DFT results

* rhombohedral Ga5AlN6 (R3, #146), -0.8% biaxial strain parallel to (0001): DFT-LDA hole conductivity effective mass (directional harmonic mean) 0.520 m_e
* tetragonal Y2ScAlO6 (P4/mmm, #123): DFT (PBE) (remark: doubtful) hole conductivity effective mass (directional harmonic mean) 0.722 m_e
* CsPbCl2Br (P4/mmm), -2% uniaxial strain along [100]: DFT (PBEsol) hole conductivity effective mass (directional harmonic mean) 0.155 m_e, ΔE vs. the undeformed cell 2.968 meV atom⁻¹, uniaxial tensile stress (negative in compression) -1.257 GPa
* Cd2Pb3Se2Te3 (Cm): revPBE (remark: doubtful: it relaxed to a cell whose proportions differ from the given one's by over 8%) hole conductivity effective mass (directional harmonic mean) 0.776 m_e
* monoclinic ordered Sn0.25Si0.75O2 (C2/m, #12): DFT (PBE) hole conductivity effective mass (directional harmonic mean) 1.341 m_e
* zincblende aluminium phosphide: GLLB-SC hole conductivity effective mass (directional harmonic mean) 0.390 m_e
* orthorhombic KYHf2O6 (Amm2, #38), in the unit cell of KLaHf2O6: SCAN hole conductivity effective mass (directional harmonic mean) 1.571 m_e
* monoclinic ordered TiGe0.5Si0.5O4 (C2/m, #12), in the unit cell of Sn2GeSiO8: LAK hole conductivity effective mass (directional harmonic mean) 1.768 m_e
* trigonal Cd2HgF6 (P-3m1, #164), +1.5% biaxial strain parallel to (0001): DFT (r2SCAN) (remark: doubtful) hole conductivity effective mass (directional harmonic mean) 3.076 m_e
* tetragonal aluminium niobate (I41/a, #88): DFT (r2SCAN) hole conductivity effective mass (directional harmonic mean) 1.034 m_e
* orthorhombic CsGeI2Br (Pmmm, #47), +2% biaxial strain parallel to (001): DFT (PBE) hole conductivity effective mass (directional harmonic mean) 0.432 m_e, ΔE vs. the undeformed cell 3.554 meV atom⁻¹, direction-averaged in-plane stress σ_ip (positive for tension) 0.686 GPa
* SnSi3C4 (Amm2), +1.6% uniaxial strain along [100], other dimensions held: DFT (PBE) hole conductivity effective mass (directional harmonic mean) 0.454 m_e
* monoclinic ordered K0.5Li0.5HTe (Pm, #6), uniaxially strained by -1.6% along [001]: DFT (PBE) hole conductivity effective mass (directional harmonic mean) 0.788 m_e, ΔE vs. the undeformed cell 0.418 meV atom⁻¹, uniaxial tensile stress (negative in compression) -0.257 GPa
* monoclinic ordered Sc0.5In0.5N (C2/m, #12): DFT (PBE) (remark: doubtful) hole conductivity effective mass (directional harmonic mean) 0.623 m_e
* monoclinic GaLuO3 (C2/m, #12): DFT (PBEsol) hole conductivity effective mass (directional harmonic mean) 1.193 m_e
* GaAl4BN6 (Cm), at 9 GPa: PBE+D3 hole conductivity effective mass (directional harmonic mean) 0.835 m_e
* trigonal ordered In0.125Ga0.875P (P3m1, #156), +3% biaxial strain parallel to (0001): DFT-LDA hole conductivity effective mass (directional harmonic mean) 0.298 m_e, direction-averaged in-plane stress σ_ip (positive for tension) 5.315 GPa
* PbSnO2 (P4mm): DFT-LDA hole conductivity effective mass (directional harmonic mean) 2.498 m_e
* Sr2HfTiO6 (Pmm2), +0.75% uniaxial strain along [100]: DFT (PBEsol) (remark: doubtful) hole conductivity effective mass (directional harmonic mean) 1.305 m_e
* monoclinic hafnium(IV) chloride (P2/c, #13): PBE+D3(BJ) (remark: doubtful) hole conductivity effective mass (directional harmonic mean) 1.775 m_e
* hexagonal magnesium selenide (P63mc, #186), in the unit cell of MgS: DFT (r2SCAN) hole conductivity effective mass (directional harmonic mean) 0.630 m_e
* monoclinic In2GaYN4 (Pm, #6), 3 GPa: DFT (PBEsol) hole conductivity effective mass (directional harmonic mean) 1.833 m_e
* tetragonal germanium(II) oxide (P4/nmm, #129): optB88-vdW hole conductivity effective mass (directional harmonic mean) 1.621 m_e
* rhombohedral KBe2BO3F2 (R32, #155), 15 GPa: DFT (r2SCAN) hole conductivity effective mass (directional harmonic mean) 2.535 m_e